{"formula": "wurtzite gallium nitride", "sg": "P6_3mc, hexagonal", "case": "Sb on the N site (Sb_N), charge +2, spin 1, about C1 symmetry, nucleus: Ga with 3 N at 1.89 to 1.92 Å and 1 Sb at 2.47 Å, 2.47 Å from the atom with the most spin", "xc": "hybrid DFT (HSE06)", "remark": "the ground state is unsure; the isotropic part lacks core polarization", "⁶⁹Ga principal hyperfine coupling constant (smallest in magnitude) [MHz]": -19.1, "⁶⁹Ga principal hyperfine coupling constant (second largest in magnitude) [MHz]": -56.2, "principal value of A(⁶⁹Ga) with the greatest magnitude [MHz]": -56.4}
{"formula": "β-gallium oxide", "case": "N-C pair (N_O–C_O), charge 0, spin 1/2, on the O site with 3 Ga at a mean 1.87 Å and the O site with 3 Ga at a mean 1.87 Å, about Cs symmetry, nucleus: Ga with 5 O at 1.95 to 2.21 Å and 1 C at 2.01 Å, 2.01 Å from the atom with the most spin", "xc": "hybrid DFT (HSE06)", "remark": "this charge is never the stable one; the isotropic part lacks core polarization", "⁶⁹Ga principal hyperfine coupling constant (smallest in magnitude) [MHz]": -127, "⁶⁹Ga principal hyperfine coupling constant (second largest in magnitude) [MHz]": -131, "principal value of A(⁶⁹Ga) with the greatest magnitude [MHz]": -133}